Calculated properties

We ran PBE0-D3(BJ)//ωB97X-D3(BJ) on gaseous FeCpEt(CO)2 (name: dicarbonyl(cyclopentadienyl)(ethyl)iron) (remark: not checked against measurements) and found that its vertical ionisation energy (VIE) is 7.46 eV, its adiabatic ionisation energy is 7.17 eV and its E(neutral) − E(anion) at the anion's equilibrium geometry is 0.95 eV.
When gaseous Ge(NH2)(dmamp) (name: amido(1-dimethylamino-2-methyl-2-propoxo)germanium) is calculated with r2SCAN-D4//ωB97X-D3(BJ) (remark: not checked against measurements), the vertical ionisation energy (VIE) is 7.28 eV and the adiabatic ionisation energy is 6.87 eV.
We ran CCSD(T)//ωB97X-D3(BJ) on gaseous Ir(CO)(PMe3) (name: carbonyl(trimethylphosphine)iridium) (remark: not checked against measurements) and found that its vertical ionisation energy (VIE) is 7.37 eV and its E(neutral) − E(anion) at the anion's equilibrium geometry is 1.91 eV.
We ran CCSD(T)//ωB97X-D3(BJ) on gaseous SF5Br (name: bromopentafluorosulfur) (remark: not checked against measurements) and found that its vertical ionisation energy (VIE) is 11.71 eV, its vertical EA is 1.15 eV, its electron affinity E(optimized neutral) − E(optimized anion) is 2.73 eV and its E(neutral) − E(anion) at the anion's equilibrium geometry is 4.09 eV.
When gaseous Sc(NMe2)3 (name: tris(dimethylamido)scandium) is calculated with PBE0-D3(BJ)//ωB97X-D3(BJ) (remark: not checked against measurements), the vertical ionisation energy (VIE) is 7.01 eV, the adiabatic ionisation energy is 6.88 eV, the electron affinity E(optimized neutral) − E(optimized anion) is 0.34 eV and the E(neutral) − E(anion) at the anion's equilibrium geometry is 0.56 eV.
We ran B2GP-PLYP-D3(BJ)//ωB97X-D3(BJ) on gaseous Ti(OMe)4(AsH3) (name: (arsine)tetramethoxotitanium) (remark: not checked against measurements) and found that its vertical ionisation energy (VIE) is 9.59 eV, its adiabatic IE to a weakly bound cationic complex of fragments is 7.08 eV, its adiabatic electron affinity (optimised anion fragmented but still loosely held together) is 0.27 eV and its E(neutral) − E(anion) at the optimised anion geometry (weakly bound fragments) is 1.12 eV.
We ran B2GP-PLYP-D3(BJ)//ωB97X-D3(BJ) on gaseous Co(CO)(NO)(PMe3) (name: carbonyl(nitrosyl)(trimethylphosphine)cobalt) (remark: not checked against measurements; an electronic state is unsure) and found that its vertical ionisation energy (VIE) is 7.49 eV and its adiabatic ionisation energy is 7.23 eV.
We ran PBE0-D3(BJ)//ωB97X-D3(BJ) on gaseous BMe2(SiMe3) (name: dimethyl(trimethylsilyl)borane) (remark: not checked against measurements) and found that its vertical ionisation energy (VIE) is 8.63 eV and its adiabatic ionisation energy is 7.72 eV.
We ran ωB97M-V//ωB97X-D3(BJ) on gaseous SiMe3(hfac) (name: (hexafluoroacetylacetonato)trimethylsilane) (remark: not checked against measurements) and found that its vertical ionisation energy (VIE) is 10.11 eV, its adiabatic IE to a weakly bound cationic complex of fragments is 8.50 eV, its vertical EA is 0.93 eV, its electron affinity E(optimized neutral) − E(optimized anion) is 1.59 eV and its E(neutral) − E(anion) at the anion's equilibrium geometry is 2.11 eV.
When gaseous MoO2Cl2(thf) (name: dichlorodioxo(tetrahydrofuran)molybdenum) is calculated with PBE0-D3(BJ)//ωB97X-D3(BJ) (remark: not checked against measurements), the vertical ionisation energy (VIE) is 10.38 eV, the adiabatic IE to a weakly bound cationic complex of fragments is 9.06 eV, the vertical EA is 1.21 eV, the adiabatic electron affinity (optimised anion fragmented but still loosely held together) is 2.41 eV and the E(neutral) − E(anion) at the optimised anion geometry (weakly bound fragments) is 3.33 eV.
We ran r2SCAN-D4//ωB97X-D3(BJ) on gaseous MgCp(SiH3) (name: (cyclopentadienyl)(silyl)magnesium) (remark: not checked against measurements) and found that its vertical ionisation energy (VIE) is 8.49 eV, its adiabatic ionisation energy is 8.01 eV, its electron affinity E(optimized neutral) − E(optimized anion) is 0.28 eV and its E(neutral) − E(anion) at the anion's equilibrium geometry is 0.85 eV.
When gaseous YCl3(NCMe) (name: (acetonitrile)trichloroyttrium) is calculated with CCSD(T)//ωB97X-D3(BJ) (remark: not checked against measurements), the vertical ionisation energy (VIE) is 10.75 eV, the adiabatic ionisation energy is 9.76 eV, the vertical EA is 0.35 eV, the AEA (anion rearranges) is 1.43 eV and the VDE of the anion after isomerisation is 3.32 eV.